Calculated properties

At the r²SCAN+rVV10 level, triclinic C11H9CuIN3O (space group P-1) shows a magnitude of the O quadrupole coupling constant of 12.0 MHz, an O NQR frequency ν_NQR (highest line) of 3.33 MHz, a main component V_zz of the EFG tensor at I of 28.8 ×10²¹ V/m², an I-site field-gradient asymmetry parameter of 0.67, a magnitude of the I quadrupole coupling constant of 479 MHz and an I NQR frequency ν_NQR (highest line) of 134 MHz.
According to r²SCAN, hexagonal TbPdZn (space group P-62m) has a reflectance at 450 nm of 46 %, a reflectance at 550 nm of 48 %, a reflectance at 633 nm of 59 % and a reflectance at 650 nm of 60 %.
At the r²SCAN level, tetragonal MnCu5Ga2 (space group P4/mmm) shows a largest local spin moment inside an integration sphere of 3.80 μB.
According to r²SCAN+rVV10 shifted to the HSE06 gap, monoclinic Ba2CaIn2As4 (space group C2/m) has a calculated energy difference ΔE (absorption onset minus band gap) of 0.29 eV, an E_onset (direct absorption, α = 10/μm) of 1.91 eV, a linear absorption coefficient (direct transitions, 589 nm) of 14 per μm and a maximum theoretical PV efficiency for a 0.5-micrometer-thick absorber (direct absorption only) of 19.5 %.
According to r²SCAN, monoclinic Pd3PtGe4 (space group Pm) has a stiffness matrix element C11 of 207 GPa, a stiffness matrix element C12 of 122 GPa, a stiffness matrix element C13 of 104 GPa, a stiffness matrix element C22 of 174 GPa, a stiffness matrix element C23 of 120 GPa and a stiffness matrix element C33 of 200 GPa.
According to r²SCAN+U, tetragonal CoGaRhO4 (space group P4122) has a m*_DOS (electrons) of 1.0 m₀, an effective density of states in the conduction band at 300 K of 2.6e+19 cm⁻³, an energy of the next same-spin conduction band above the lowest conduction band of 0.03 eV, an effective mass of a hole (m*_h) of 2.7 m₀, a m_h* (DOS) of 2.5 m₀ and an effective density of states in the valence band at 300 K of 1e+20 cm⁻³.
According to r²SCAN, NaCaBeF5 (space group C2/c) has a F 2p PDOS per atom integrated over occupied states of 5.7 and a F 2p-band center vs. VBM (occupied states) of -1.38 eV.
At the r²SCAN+U level, monoclinic CaCo3(P2O7)2 (space group P21/c) shows a magnetic moment per atom of 0.0 μB per atom.
According to r²SCAN, tetragonal SrIrPdAl2 (space group P4/nmm) has a width of the energy range where the principal components of Re ε differ in sign of 0.00 eV and an average imaginary part of the interband relative permittivity (800–2500 nm) of 37.
According to r²SCAN+U, orthorhombic CeY2PuO8 (space group Pmmm) has a ⟨q_Bader⟩(Ce) of 2.42 e, a ⟨q_Bader⟩(Y) of 2.27 e, a ⟨q_Bader⟩(Pu) of 2.70 e and a ⟨q_Bader⟩(O) of -1.21 e.
According to r²SCAN, Ba2PtAmO6 (space group C2/m) has an absolute local spin moment on Am including SOC of 4.31 μB.
At the r²SCAN level, monoclinic Na2Mg2(SO4)3 (space group C2/c) shows an energy above hull (E_hull) of 0.0 meV per atom, a crystal binding energy relative to isolated atoms of 4.63 eV per atom and a calculated density of 2.68 g/cm³.
According to r²SCAN+rVV10, orthorhombic Tl5PSe4Cl2 (space group Amm2) has a formation energy of -0.6 eV per atom.
At the r²SCAN+rVV10 level, tetragonal GeO (space group I4/m) shows a ⟨q_Bader⟩(Ge) of 1.31 e and a ⟨q_Bader⟩(O) of -1.31 e.
At the r²SCAN+rVV10 level, monoclinic BaTh2S5 (space group P21/c) shows a calculated energy gap of 2.1 eV.
At the r²SCAN level, monoclinic Y4FePd (space group C2/c) shows a largest local spin moment inside an integration sphere of 2.36 μB.